Computed values

With r2SCAN, we obtain for chromium at the (10-12)[1-210] symmetric tilt grain boundary in hcp ruthenium (A = 0.69 nm² per solute) (remark: this method missed its lab check) a segregation energy from a substitutional site in bulk Ru (negative if bound) (most stable site) of -0.41 eV.